## tetragonal BaNb4O6 [P4/mmm], temperature: 600 K
r2SCAN results
remark: metallic, and in good metals electrons carry most of the heat; by r2SCAN, their part is 29 W/(m K) at 300 K; the lattice part leaves out scattering by electrons, so may be too high
κ_ph: 5.3 W m⁻¹ K⁻¹
lattice thermal conductivity κ_pure of isotopically pure material: 5.3 W m⁻¹ K⁻¹
lattice thermal conductivity κ_L for 100 nm grains: 4.4 W m⁻¹ K⁻¹
lattice heat diffusivity: 1.8 mm²/s
C_V: 2.97 MJ/(m³ K)
heat-capacity-weighted anharmonic phonon linewidth as a percentage of frequency: 2.0

## monoclinic AsSb3Sn2Zn2 [C2], temperature: 600 K
r2SCAN+rVV10 results
κ_L,a: 5.0 W m⁻¹ K⁻¹
b-direction phonon thermal conductivity k_ph: 4.9 W m⁻¹ K⁻¹
LTC along the c-axis: 4.9 W m⁻¹ K⁻¹

## rhombohedral AsInO3 [R3m], temperature: 300 K
r2SCAN results
κ_L,a: 7.2 W m⁻¹ K⁻¹
b-direction phonon thermal conductivity k_ph: 7.2 W m⁻¹ K⁻¹
LTC along the c-axis: 6.3 W m⁻¹ K⁻¹

## orthorhombic AgS4ScSn [Imma], temperature: 300 K
r2SCAN results
κ_L,a: 2.2 W m⁻¹ K⁻¹
b-direction phonon thermal conductivity k_ph: 2.2 W m⁻¹ K⁻¹
LTC along the c-axis: 2.1 W m⁻¹ K⁻¹

## rhombohedral O6TeW [R-3], temperature: 600 K
r2SCAN results
κ_L,a: 12 W m⁻¹ K⁻¹
b-direction phonon thermal conductivity k_ph: 12 W m⁻¹ K⁻¹
LTC along the c-axis: 16 W m⁻¹ K⁻¹

## tetragonal Hf3Te2 [I4/mmm], temperature: 600 K
r2SCAN+rVV10 results
remark: metallic, and in good metals electrons carry most of the heat; by r2SCAN, their part is 12 W/(m K) at 300 K; the lattice part leaves out scattering by electrons, so may be too high
κ_ph: 3.9 W m⁻¹ K⁻¹
lattice thermal conductivity κ_pure of isotopically pure material: 4.0 W m⁻¹ K⁻¹
lattice thermal conductivity κ_L for 100 nm grains: 2.8 W m⁻¹ K⁻¹
lattice heat diffusivity: 2.4 mm²/s
C_V: 1.66 MJ/(m³ K)
heat-capacity-weighted anharmonic phonon linewidth as a percentage of frequency: 1.4

## tetragonal AlGaS4Sr [P4/nbm], temperature: 600 K
r2SCAN results
κ_L,a: 1.1 W m⁻¹ K⁻¹
b-direction phonon thermal conductivity k_ph: 1.1 W m⁻¹ K⁻¹
LTC along the c-axis: 3.5 W m⁻¹ K⁻¹

## inverse trirutile Cr2O6W, temperature: 600 K
r2SCAN+U results
κ_ph: 11 W m⁻¹ K⁻¹
lattice thermal conductivity κ_pure of isotopically pure material: 11 W m⁻¹ K⁻¹
lattice thermal conductivity κ_L for 100 nm grains: 7.1 W m⁻¹ K⁻¹
lattice heat diffusivity: 3.2 mm²/s
C_V: 3.62 MJ/(m³ K)
heat-capacity-weighted anharmonic phonon linewidth as a percentage of frequency: 2.1

## Gd2Ti4O11 [C2/c], at 300 K
r2SCAN results
κ_ph: 3.1 W m⁻¹ K⁻¹
lattice thermal conductivity κ_pure of isotopically pure material: 3.1 W m⁻¹ K⁻¹
lattice thermal conductivity κ_L for 100 nm grains: 2.3 W m⁻¹ K⁻¹
lattice heat diffusivity: 1.2 mm²/s
C_V: 2.63 MJ/(m³ K)
heat-capacity-weighted anharmonic phonon linewidth as a percentage of frequency: 3.0

## rhombohedral Ba2O8Pt3 [R-3m], temperature: 300 K
r2SCAN results
κ_L,a: 14 W m⁻¹ K⁻¹
b-direction phonon thermal conductivity k_ph: 14 W m⁻¹ K⁻¹
LTC along the c-axis: 8.5 W m⁻¹ K⁻¹

## trigonal O6SbTiY [P312], temperature: 600 K
r2SCAN results
κ_ph: 4.3 W m⁻¹ K⁻¹
lattice thermal conductivity κ_pure of isotopically pure material: 4.3 W m⁻¹ K⁻¹
lattice thermal conductivity κ_L for 100 nm grains: 3.3 W m⁻¹ K⁻¹
lattice heat diffusivity: 1.4 mm²/s
C_V: 3.05 MJ/(m³ K)
heat-capacity-weighted anharmonic phonon linewidth as a percentage of frequency: 3.8

## orthorhombic AlNOZn [Pca21], temperature: 300 K
r2SCAN results
κ_L,a: 20 W m⁻¹ K⁻¹
b-direction phonon thermal conductivity k_ph: 13 W m⁻¹ K⁻¹
LTC along the c-axis: 26 W m⁻¹ K⁻¹

## Y2NCl3 [Pbcn], at 300 K
r2SCAN results
κ_ph: 1.7 W m⁻¹ K⁻¹
lattice thermal conductivity κ_pure of isotopically pure material: 1.7 W m⁻¹ K⁻¹
lattice thermal conductivity κ_L for 100 nm grains: 1.5 W m⁻¹ K⁻¹
lattice heat diffusivity: 1.0 mm²/s
C_V: 1.69 MJ/(m³ K)
heat-capacity-weighted anharmonic phonon linewidth as a percentage of frequency: 3.9

## orthorhombic Ba2MgSb2 [Ibam], temperature: 300 K
r2SCAN+rVV10 results
κ_L,a: 1.2 W m⁻¹ K⁻¹
b-direction phonon thermal conductivity k_ph: 1.2 W m⁻¹ K⁻¹
LTC along the c-axis: 2.0 W m⁻¹ K⁻¹

## monoclinic Ba2CaO6U [P21/c], temperature: 300 K
r2SCAN results
κ_ph: 1.5 W m⁻¹ K⁻¹
lattice thermal conductivity κ_pure of isotopically pure material: 1.5 W m⁻¹ K⁻¹
lattice thermal conductivity κ_L for 100 nm grains: 1.3 W m⁻¹ K⁻¹
lattice heat diffusivity: 0.70 mm²/s
C_V: 2.15 MJ/(m³ K)
heat-capacity-weighted anharmonic phonon linewidth as a percentage of frequency: 4.4

## orthorhombic AsO5Sb [P212121], temperature: 300 K
r2SCAN results
κ_ph: 6.1 W m⁻¹ K⁻¹
lattice thermal conductivity κ_pure of isotopically pure material: 6.2 W m⁻¹ K⁻¹
lattice thermal conductivity κ_L for 100 nm grains: 3.7 W m⁻¹ K⁻¹
lattice heat diffusivity: 3.0 mm²/s
C_V: 2.05 MJ/(m³ K)
heat-capacity-weighted anharmonic phonon linewidth as a percentage of frequency: 1.3